Simulation summary

According to transition-state theory on rev-vdW-DF2//r²SCAN+rVV10 (no better than guessing on published processes), the initial uptake of bis(ethylcyclopentadienyl)ruthenium with no inhibitor on bare TiC(100) versus methylated amorphous SiO2 (a model of SiOCH), with 2.8 Si-CH3 and 1.4 OH per nm² (p_precursor = 10 Pa) (remark: this method missed its lab check on sticking probabilities; first steps on ideal surfaces, not a film's selectivity; one patch of a glass that a learned potential made; the limits are for a further step that takes 1 s or no time; the slab may have a lower form; this approach missed its lab check on selectivity; uptake on SiOCH may be too high) has a lower bound on log10 of the TiC(100):SiOCH uptake-rate ratio at 150 °C of 5.3, a lower bound on log10 of the TiC(100):SiOCH uptake-rate ratio at 250 °C of 5.6, a lower bound on log10 of the TiC(100):SiOCH uptake-rate ratio at 350 °C of 4.0, an upper estimate of the log10 relative uptake rate, TiC (100) versus SiOCH, at 150 °C of 15.4, an upper estimate of the log10 relative uptake rate, TiC (100) versus SiOCH, at 250 °C of 11.4 and an upper estimate of the log10 relative uptake rate, TiC (100) versus SiOCH, at 350 °C of 8.9.